Relaxed structures from a DFT study of these cases:
- an N dangling bond (backed by two Si) with S in place of the N near the interface of Si2N2O on Si(001)
- an N dangling bond (backed by two Si) near the interface of Si2N2O on Si(001)

They can include metastable forms and reference structures, such as a clean host or a free molecule. Learned potentials proposed many of the starting structures, and made any amorphous part.

A periodic cell (H7N49O25SSi161), relaxed in HSE06:
243
Lattice="11.5491 0 0 0 11.5491 0 -0.0578 0.2343 28.0609" pbc="T T T"
O 7.326 7.492 0.086
N 11.334 0.227 0.172
N 3.514 3.302 0.383
Si 9.513 3.925 0.738
Si 6.569 11.542 0.76
Si 1.387 0.311 0.9
Si 5.869 7.642 0.853
Si 1.34 7.723 0.917
Si 9.713 0.106 0.986
Si 5.103 3.688 0.958
Si 10.463 7.8 1.024
Si 2.087 4.002 1.149
Si 1.894 9.779 2.034
Si 9.621 5.868 2.113
Si 5.965 9.65 2.106
Si 5.848 1.839 2.188
Si 5.58 5.721 2.194
Si 9.546 2.068 2.26
Si 9.758 9.683 2.262
Si 1.685 2.067 2.42
Si 1.918 5.958 2.384
Si 3.897 9.755 3.379
Si 3.814 1.917 3.51
Si 7.638 5.818 3.462
Si 7.665 2.012 3.637
Si 11.474 5.766 3.619
Si 7.788 9.62 3.579
Si 0.098 9.739 3.62
Si 3.826 5.929 3.703
Si 11.376 2.037 3.754
Si 3.839 3.883 4.882
Si 7.687 3.957 4.928
Si 7.687 7.708 4.924
Si 11.537 7.761 4.925
Si 3.868 7.9 4.921
Si 3.831 11.587 4.895
Si 7.709 11.582 4.923
Si 11.52 0.068 5.018
Si 11.484 3.939 5.066
Si 1.931 0.069 6.304
Si 5.763 0.061 6.261
Si 1.936 3.896 6.283
Si 5.749 3.938 6.262
Si 9.609 7.749 6.306
Si 1.928 7.787 6.279
Si 5.771 7.804 6.306
Si 9.588 11.591 6.343
Si 9.555 3.942 6.359
Si 5.765 2.008 7.615
Si 1.945 5.829 7.618
Si 5.74 5.844 7.644
Si 1.928 1.996 7.658
Si 9.586 1.993 7.673
Si 9.597 5.846 7.705
Si 1.903 9.698 7.663
Si 5.767 9.725 7.668
Si 9.583 9.674 7.693
Si -0.014 2.001 9
Si 3.852 2.023 8.998
Si 7.661 2.004 9.018
Si 0.021 5.803 8.99
Si 3.828 5.819 9.019
Si 7.654 5.834 9.033
Si -0.014 9.691 9.026
Si 3.834 9.716 9.023
Si 7.662 9.721 9.058
Si 0.013 7.723 10.325
Si 3.831 7.756 10.333
Si -0.013 0.094 10.365
Si 3.842 0.127 10.368
Si 7.664 0.118 10.411
Si 0.001 3.899 10.399
Si 3.822 3.905 10.418
Si 7.666 3.901 10.415
Si 7.648 7.765 10.361
Si 9.62 7.727 11.633
Si 9.619 0.106 11.727
Si 1.918 0.165 11.722
Si 5.724 7.728 11.708
Si 1.924 7.759 11.694
Si 5.731 0.129 11.774
Si 1.899 3.898 11.815
Si 5.738 3.882 11.792
Si 9.617 3.893 11.762
Si 1.913 9.742 12.948
Si 9.633 9.653 12.941
Si 5.699 9.678 12.986
Si 5.749 5.819 13.111
Si 1.926 5.872 13.112
Si 9.579 5.86 13.054
Si 9.661 1.982 13.175
Si 1.892 1.996 13.259
Si 5.723 2.012 13.254
Si 7.676 9.543 14.196
Si 3.775 9.698 14.335
Si 0.007 9.824 14.271
Si 11.496 5.992 14.384
Si 7.737 1.944 14.522
Si 3.854 5.804 14.504
Si 7.68 5.781 14.461
Si -0.029 2.038 14.687
Si 3.79 1.985 14.704
Si 7.666 11.368 15.58
Si 3.775 7.805 15.716
Si 7.604 7.754 15.724
Si -0.017 7.998 15.66
Si 0.001 4.191 15.843
Si 7.819 3.897 15.893
Si 3.797 11.439 15.904
Si 11.444 11.488 15.931
Si 3.805 4.005 16.075
Si 9.56 8.228 16.9
Si 5.851 10.687 16.873
Si 5.655 8.174 17.048
Si 1.853 7.865 17.08
Si 5.894 3.673 17.215
Si 9.372 11.12 17.152
Si 9.732 4.43 17.306
Si 1.798 4.647 17.32
Si 1.829 11.099 17.256
O 9.311 1.011 17.982
N 1.687 6.304 18.025
N 1.901 9.442 17.977
N 9.111 9.594 18.038
N 6.083 2.195 18.243
H 10.059 3.363 18.272
O 5.326 7.258 18.412
O 1.497 3.498 18.472
Si 9.773 6.588 18.452
N 1.931 0.655 18.6
N 6.3 4.688 18.616
Si 6.158 0.497 18.696
N 8.266 7.161 19.078
Si 1.73 2.205 19.409
Si 5.501 5.976 19.414
Si 8.857 1.466 19.458
Si 6.637 3.257 19.491
Si 8.305 8.855 19.459
N 11.021 7.041 19.636
N 4.849 11.204 19.553
Si 3.313 0.34 19.697
Si 1.117 6.554 19.68
Si 1.656 9.449 19.681
N 7.51 0.48 19.836
N 8.24 3.018 19.944
H 7.909 6.684 19.9
O 6.815 9.389 19.891
N 3.371 2.05 19.953
N 4.109 5.135 19.992
O 0.082 9.649 20.032
N 2.104 7.907 20.34
O 10.119 1.176 20.43
Si 4.117 3.415 20.646
N 2.528 10.618 20.6
Si 10.842 8.396 20.712
Si 5.509 10.01 20.699
O 5.707 3.111 20.828
N 1.348 5.308 20.776
O 6.262 6.483 20.819
N 0.808 2.489 20.92
N 9.225 8.8 20.929
Si 3.002 5.476 21.24
N 4.723 8.603 21.419
Si 7.505 0.345 21.552
Si 10.843 2.074 21.573
Si 8.431 3.265 21.658
O 10.04 3.499 21.762
Si 1.349 3.892 21.777
Si 3.073 8.143 21.807
N 3.066 3.878 21.871
N 6.017 11.171 21.899
H 7.691 4.437 22.103
Si 5.9 7.46 22.096
O -0.044 8.17 22.179
Si 2.41 10.782 22.275
N 8.695 10.981 22.338
N 8.038 1.771 22.463
N 3.064 6.59 22.508
Si 8.675 9.297 22.471
O 3.591 0.223 22.673
N 7.153 8.494 22.726
O 1.076 11.458 22.822
N 2.582 9.268 23
Si 5.12 0.337 23.125
N 10.746 1.433 23.194
Si 9.138 0.725 23.393
N 5.161 2.025 23.402
N 0.793 4.242 23.412
H 6.053 2.491 23.499
N 5.38 6.396 23.46
H 6.739 8.883 23.575
Si 11.071 8.053 23.735
Si 0.806 1.11 23.878
O 7.937 6.055 23.862
N 10.509 6.48 23.938
N 9.727 9.128 23.902
N 2.185 2.154 23.966
Si 3.775 5.987 23.987
Si 3.847 2.611 24.298
N 3.486 4.329 24.447
Si 11.293 5.074 24.388
Si 6.522 5.998 24.617
Si 1.872 3.72 24.697
Si 2.121 9.353 24.654
Si 9.191 5.933 24.831
N 0.841 8.177 24.838
H 1.635 10.675 24.894
S 5.51 10.882 24.917
N 8.567 11.597 24.911
N 9.858 4.347 25.023
O 6.547 4.513 25.272
Si 9.23 10.05 25.275
O 0.553 0.745 25.439
N 3.206 6.818 25.39
N 0.732 5.451 25.8
Si 1.505 6.949 25.847
O 6.439 7.162 25.754
O 3.255 9.325 25.853
N 4.118 2.072 25.963
O 8.134 9.204 26.133
Si 5.427 1.028 26.171
N 6.88 1.981 26.153
O 8.899 6.682 26.241
O 10.439 10.5 26.275
Si 8.271 0.995 26.382
N 9.801 1.757 26.36
N 1.643 3.212 26.356
Si 10.984 0.49 26.545
Si 9.766 3.449 26.465
Si 6.891 3.65 26.624
Si 7.702 7.728 26.597
Si 3.489 7.947 26.675
Si 2.941 2.412 27.163
Si 0.817 4.404 27.258
N 8.383 3.902 27.39
N 1.942 7.568 27.406
O 5.4 0.291 27.622
O 5.794 4.209 27.622
N 10.796 4.024 27.699
O 4.668 8.024 27.742
H 10.002 8.156 27.672
O 2.409 0.992 27.8
N 8.142 0.31 28.021

A periodic cell (H7N49O25SSi161), relaxed in r2SCAN:
243
Lattice="11.5491 0 0 0 11.5491 0 -0.0578 0.2343 28.0609" pbc="T T T"
N 8.184 0.078 0.013
O 7.341 7.471 0.096
N 11.322 0.233 0.174
N 3.498 3.316 0.366
Si 9.497 3.899 0.716
Si 6.528 11.529 0.796
Si 1.385 0.316 0.906
Si 5.092 3.698 0.94
Si 5.875 7.633 0.851
Si 1.348 7.729 0.913
Si 9.716 0.093 1.028
Si 10.47 7.793 1.002
Si 2.067 4.012 1.141
Si 1.896 9.782 2.033
Si 9.616 5.856 2.084
Si 5.96 9.63 2.122
Si 5.827 1.849 2.181
Si 5.574 5.717 2.188
Si 9.537 2.066 2.272
Si 9.759 9.657 2.268
Si 1.675 2.077 2.419
Si 1.915 5.962 2.381
Si 7.638 5.812 3.449
Si 3.892 9.75 3.386
Si 3.802 1.922 3.514
Si 7.649 2.007 3.634
Si 11.467 5.764 3.609
Si 7.788 9.613 3.586
Si 0.1 9.735 3.623
Si 3.822 5.925 3.7
Si 11.371 2.039 3.759
Si 3.833 3.885 4.887
Si 7.682 3.954 4.922
Si 7.687 7.698 4.923
Si 11.535 7.756 4.926
Si 3.864 7.893 4.924
Si 3.827 11.587 4.894
Si 7.704 11.579 4.924
Si 11.516 0.066 5.018
Si 11.479 3.944 5.064
Si 1.927 0.067 6.304
Si 5.759 0.058 6.263
Si 1.93 3.897 6.285
Si 5.746 3.937 6.262
Si 9.608 7.745 6.307
Si 1.925 7.781 6.281
Si 5.77 7.8 6.305
Si 9.584 11.59 6.344
Si 9.55 3.94 6.357
Si 5.765 2.007 7.615
Si 1.944 5.827 7.623
Si 5.739 5.842 7.645
Si 1.925 1.994 7.658
Si 9.584 1.992 7.673
Si 9.596 5.842 7.704
Si 1.901 9.695 7.663
Si 5.766 9.721 7.669
Si 9.581 9.672 7.692
Si -0.016 1.999 9.001
Si 3.851 2.021 8.998
Si 7.66 2.003 9.019
Si 0.019 5.802 8.992
Si 3.828 5.818 9.021
Si 7.654 5.833 9.034
Si -0.015 9.689 9.027
Si 3.834 9.713 9.025
Si 7.662 9.719 9.06
Si 0.012 7.722 10.328
Si 3.833 7.754 10.337
Si -0.013 0.093 10.366
Si 3.842 0.125 10.37
Si 7.665 0.117 10.412
Si 0.001 3.898 10.4
Si 3.824 3.903 10.419
Si 7.668 3.9 10.415
Si 7.649 7.763 10.363
Si 9.62 7.727 11.636
Si 9.62 0.106 11.73
Si 1.917 0.164 11.724
Si 5.728 7.725 11.713
Si 1.925 7.758 11.696
Si 5.733 0.128 11.776
Si 1.901 3.898 11.815
Si 5.741 3.881 11.791
Si 9.619 3.893 11.763
Si 9.633 9.653 12.944
Si 1.913 9.741 12.95
Si 5.704 9.676 12.988
Si 5.755 5.813 13.116
Si 1.929 5.87 13.113
Si 9.582 5.859 13.058
Si 9.665 1.984 13.178
Si 1.895 1.999 13.26
Si 5.727 2.013 13.255
Si 7.68 9.542 14.203
Si 3.779 9.698 14.334
Si 0.008 9.821 14.273
Si 11.5 5.991 14.386
Si 7.742 1.946 14.524
Si 3.858 5.8 14.505
Si 7.686 5.777 14.469
Si -0.025 2.044 14.69
Si 3.795 1.99 14.704
Si 7.676 11.374 15.581
Si 7.607 7.748 15.73
Si 3.785 7.802 15.711
Si -0.015 7.994 15.664
Si 7.829 3.893 15.905
Si 0.003 4.195 15.85
Si 3.81 11.445 15.899
Si 11.454 11.493 15.926
Si 3.808 4.006 16.083
Si 9.565 8.217 16.905
Si 5.861 10.69 16.872
Si 1.864 7.864 17.074
Si 5.656 8.174 17.055
Si 9.387 11.126 17.148
Si 5.898 3.678 17.217
Si 1.841 11.104 17.243
Si 9.742 4.431 17.329
Si 1.801 4.652 17.325
O 9.329 1.021 17.982
N 1.688 6.309 18.027
N 1.93 9.445 17.963
N 9.121 9.599 18.024
N 6.093 2.197 18.247
H 10.095 3.355 18.281
O 5.311 7.262 18.413
O 1.492 3.507 18.482
Si 9.766 6.595 18.482
N 1.936 0.661 18.587
N 6.301 4.698 18.615
Si 6.166 0.494 18.695
N 8.264 7.177 19.11
Si 1.736 2.204 19.401
Si 5.493 5.983 19.426
Si 8.867 1.472 19.457
Si 6.643 3.27 19.491
Si 8.315 8.88 19.468
N 4.856 11.203 19.546
N 11.024 7.071 19.645
Si 3.327 0.345 19.686
Si 1.114 6.567 19.685
Si 1.686 9.452 19.668
N 7.525 0.483 19.837
O 6.809 9.413 19.838
N 3.379 2.054 19.948
N 8.249 3.027 19.946
H 7.888 6.716 19.937
N 4.088 5.129 19.971
O 0.114 9.681 20.004
N 2.117 7.911 20.335
O 10.12 1.17 20.447
Si 4.118 3.423 20.64
N 2.538 10.632 20.593
Si 10.85 8.452 20.701
Si 5.514 9.983 20.694
O 5.711 3.118 20.832
N 1.339 5.312 20.776
O 6.229 6.461 20.826
N 0.818 2.486 20.924
N 9.26 8.911 20.906
Si 3.002 5.48 21.238
N 4.724 8.597 21.404
Si 7.495 0.342 21.549
Si 10.857 2.083 21.569
Si 8.439 3.292 21.654
O 10.053 3.505 21.773
Si 1.352 3.901 21.769
Si 3.094 8.135 21.806
N 3.067 3.877 21.872
N 6 11.187 21.879
H 7.698 4.462 22.1
Si 5.967 7.5 22.126
O -0.022 8.204 22.166
Si 2.403 10.774 22.262
N 8.648 10.974 22.391
N 8.04 1.788 22.461
N 3.037 6.585 22.517
Si 8.589 9.248 22.475
O 3.565 0.229 22.695
N 7.178 8.451 22.679
O 1.057 11.441 22.814
N 2.588 9.267 22.994
Si 5.103 0.338 23.097
N 10.754 1.435 23.21
Si 9.162 0.747 23.33
N 5.168 2.02 23.4
N 0.797 4.237 23.415
N 5.37 6.358 23.45
H 6.054 2.505 23.452
Si 11.084 8.057 23.715
Si 0.825 1.09 23.882
O 7.932 6.029 23.86
N 10.515 6.479 23.904
N 9.738 9.122 23.9
N 2.197 2.132 23.964
Si 3.779 5.982 23.981
Si 3.86 2.613 24.295
Si 11.299 5.081 24.383
N 3.485 4.318 24.454
Si 6.508 5.971 24.596
Si 2.133 9.355 24.644
H 7.494 11.287 24.609
Si 1.877 3.695 24.679
Si 9.196 5.936 24.805
N 0.842 8.19 24.839
H 1.668 10.683 24.893
S 5.496 10.855 24.902
N 8.455 11.549 24.925
N 9.859 4.339 24.997
O 6.532 4.458 25.226
Si 9.241 9.956 25.283
N 3.202 6.805 25.395
O 0.564 0.753 25.453
N 0.684 5.486 25.826
O 6.427 7.079 25.794
O 3.269 9.325 25.846
Si 1.499 6.958 25.853
N 4.104 2.059 25.966
Si 5.389 0.995 26.187
N 6.847 1.948 26.17
O 8.921 6.681 26.229
O 8.114 9.184 26.153
O 10.403 10.542 26.242
N 9.771 1.723 26.294
N 1.625 3.22 26.344
Si 9.751 3.434 26.427
Si 8.24 1.011 26.479
Si 10.989 0.505 26.55
Si 6.863 3.638 26.597
Si 7.689 7.686 26.596
Si 3.502 7.941 26.666
Si 2.923 2.42 27.155
Si 0.792 4.41 27.248
N 8.364 3.866 27.361
N 1.953 7.58 27.408
O 5.378 0.245 27.631
O 5.777 4.223 27.597
H 10.017 8.177 27.649
N 10.78 3.967 27.679
O 4.684 8.038 27.734
O 2.397 0.997 27.793

A periodic cell (H7N49O25SSi161), relaxed in r2SCAN:
243
Lattice="11.5491 0 0 0 11.5491 0 -0.0578 0.2343 28.0609" pbc="T T T"
O 7.337 7.481 0.098
N 11.328 0.234 0.18
N 3.504 3.313 0.375
Si 9.496 3.926 0.733
Si 6.556 11.532 0.763
Si 1.384 0.316 0.904
Si 5.099 3.696 0.943
Si 5.875 7.639 0.862
Si 1.339 7.731 0.923
Si 9.704 0.104 0.996
Si 10.461 7.804 1.009
Si 2.074 4.01 1.15
Si 1.897 9.786 2.036
Si 9.613 5.873 2.102
Si 5.963 9.645 2.113
Si 5.84 1.844 2.174
Si 5.577 5.719 2.192
Si 9.534 2.07 2.26
Si 9.753 9.678 2.261
Si 1.678 2.073 2.422
Si 1.913 5.961 2.387
Si 3.895 9.755 3.384
Si 3.81 1.922 3.509
Si 7.634 5.819 3.46
Si 7.653 2.013 3.633
Si 11.466 5.768 3.618
Si 7.786 9.62 3.583
Si 0.094 9.741 3.62
Si 3.822 5.929 3.702
Si 11.367 2.039 3.752
Si 3.828 0.042 4.894
Si 3.834 3.885 4.886
Si 7.681 3.956 4.926
Si 7.683 7.708 4.926
Si 11.533 7.763 4.927
Si 3.865 7.898 4.924
Si 7.703 11.585 4.924
Si 11.514 0.07 5.018
Si 11.476 3.941 5.064
Si 1.926 0.071 6.303
Si 5.758 0.062 6.263
Si 1.929 3.897 6.283
Si 5.744 3.94 6.264
Si 9.605 7.749 6.309
Si 1.924 7.787 6.281
Si 5.767 7.804 6.309
Si 9.582 11.593 6.345
Si 9.548 3.942 6.359
Si 5.761 2.009 7.617
Si 1.941 5.83 7.621
Si 5.736 5.845 7.647
Si 1.923 1.997 7.659
Si 9.581 1.994 7.676
Si 9.593 5.845 7.706
Si 1.899 9.7 7.664
Si 5.763 9.726 7.671
Si 9.578 9.676 7.695
Si -0.018 2.002 9.002
Si 3.848 2.023 9
Si 7.657 2.005 9.021
Si 0.016 5.804 8.993
Si 3.824 5.82 9.022
Si 7.651 5.835 9.036
Si -0.018 9.692 9.028
Si 3.831 9.717 9.027
Si 7.658 9.722 9.062
Si 0.009 7.725 10.329
Si 3.828 7.756 10.338
Si -0.016 0.096 10.369
Si 3.839 0.128 10.372
Si 7.66 0.119 10.415
Si -0.002 3.9 10.403
Si 3.819 3.906 10.422
Si 7.663 3.902 10.418
Si 7.645 7.765 10.365
Si 9.616 7.729 11.638
Si 9.616 0.108 11.731
Si 1.914 0.167 11.726
Si 5.722 7.726 11.714
Si 1.921 7.761 11.698
Si 5.728 0.129 11.779
Si 1.896 3.9 11.819
Si 5.736 3.883 11.797
Si 9.614 3.894 11.765
Si 9.628 9.655 12.946
Si 1.909 9.744 12.954
Si 5.697 9.677 12.991
Si 5.749 5.816 13.12
Si 1.924 5.874 13.117
Si 9.576 5.861 13.059
Si 9.659 1.984 13.18
Si 1.891 1.999 13.264
Si 5.722 2.013 13.26
Si 7.673 9.542 14.204
Si 3.773 9.701 14.34
Si 0.003 9.825 14.276
Si 11.494 5.992 14.388
Si 7.737 1.942 14.529
Si 3.851 5.805 14.511
Si 7.681 5.778 14.472
Si -0.03 2.042 14.692
Si 3.789 1.99 14.71
Si 7.666 11.369 15.587
Si 3.777 7.807 15.72
Si 7.603 7.751 15.734
Si -0.018 7.998 15.664
Si 0.002 4.192 15.848
Si 7.824 3.891 15.906
Si 3.796 11.446 15.908
Si 11.441 11.493 15.934
Si 3.804 4.009 16.086
Si 9.562 8.223 16.906
Si 5.849 10.694 16.879
Si 1.854 7.87 17.081
Si 5.652 8.18 17.058
Si 5.894 3.682 17.22
Si 9.373 11.122 17.16
Si 9.741 4.421 17.323
Si 1.797 4.652 17.326
Si 1.824 11.107 17.254
O 9.31 1.022 17.981
N 1.686 6.31 18.031
N 1.9 9.448 17.979
N 9.108 9.593 18.048
N 6.082 2.203 18.25
H 10.089 3.356 18.288
O 5.316 7.276 18.429
O 1.487 3.512 18.487
Si 9.771 6.582 18.462
N 1.92 0.664 18.598
N 6.302 4.702 18.622
Si 6.156 0.502 18.699
N 8.26 7.155 19.087
Si 1.722 2.21 19.412
Si 5.498 5.987 19.423
Si 8.858 1.473 19.46
Si 6.638 3.269 19.496
Si 8.299 8.851 19.469
N 11.017 7.047 19.646
N 4.844 11.207 19.557
Si 3.309 0.346 19.697
Si 1.113 6.559 19.687
Si 1.648 9.457 19.683
N 7.513 0.481 19.838
H 7.915 6.677 19.915
O 6.807 9.383 19.898
N 3.37 2.057 19.951
N 8.239 3.025 19.953
N 4.105 5.145 19.999
O 0.07 9.66 20.028
N 2.099 7.917 20.346
O 10.12 1.177 20.434
N 2.515 10.63 20.6
Si 4.114 3.418 20.653
Si 10.837 8.405 20.72
Si 5.499 10.008 20.702
O 5.706 3.119 20.836
N 1.339 5.313 20.783
O 6.265 6.487 20.83
N 0.806 2.489 20.929
N 9.217 8.795 20.942
Si 2.997 5.479 21.249
N 4.716 8.602 21.425
Si 7.503 0.347 21.555
Si 10.841 2.077 21.581
Si 8.428 3.276 21.669
O 10.04 3.507 21.772
Si 1.342 3.897 21.78
Si 3.064 8.144 21.819
N 3.06 3.879 21.877
N 6.015 11.17 21.899
H 7.687 4.449 22.111
Si 5.898 7.465 22.107
O -0.033 8.193 22.185
Si 2.403 10.788 22.274
N 8.696 10.985 22.34
N 8.031 1.778 22.471
N 3.043 6.591 22.523
Si 8.67 9.301 22.483
O 3.584 0.236 22.66
N 7.147 8.501 22.741
O 1.061 11.45 22.826
N 2.585 9.278 23.009
Si 5.115 0.339 23.12
N 10.741 1.438 23.206
Si 9.13 0.728 23.403
N 5.163 2.029 23.396
N 0.793 4.245 23.42
H 6.058 2.492 23.5
N 5.371 6.395 23.464
H 6.733 8.89 23.593
Si 11.074 8.062 23.741
Si 0.801 1.104 23.885
O 7.932 6.067 23.859
N 10.51 6.484 23.921
N 9.724 9.129 23.912
N 2.189 2.14 23.967
Si 3.768 5.987 23.997
Si 3.853 2.61 24.3
Si 11.292 5.081 24.394
N 3.486 4.325 24.452
Si 6.515 5.987 24.615
Si 1.873 3.703 24.69
Si 2.126 9.37 24.664
Si 9.192 5.939 24.82
N 0.84 8.196 24.849
H 1.665 10.698 24.907
S 5.493 10.87 24.91
N 8.553 11.588 24.915
N 9.851 4.346 25.014
O 6.542 4.488 25.242
Si 9.223 10.045 25.285
N 3.203 6.814 25.403
O 0.55 0.752 25.452
N 0.696 5.483 25.823
O 6.432 7.136 25.772
Si 1.496 6.962 25.862
O 3.259 9.327 25.865
N 4.113 2.069 25.966
O 8.119 9.2 26.139
Si 5.412 1.011 26.177
N 6.864 1.969 26.158
O 8.908 6.683 26.238
O 10.434 10.499 26.285
Si 8.259 0.99 26.385
N 9.79 1.755 26.36
N 1.63 3.224 26.354
Si 9.754 3.449 26.458
Si 10.979 0.492 26.553
Si 6.875 3.644 26.612
Si 7.7 7.718 26.604
Si 3.495 7.946 26.684
Si 2.932 2.418 27.16
Si 0.801 4.417 27.261
N 8.365 3.904 27.38
N 1.947 7.575 27.418
O 5.381 0.268 27.625
O 5.771 4.228 27.595
N 10.782 4.019 27.698
O 4.681 8.032 27.744
H 10.01 8.17 27.655
O 2.402 0.996 27.795
N 8.132 0.302 28.024
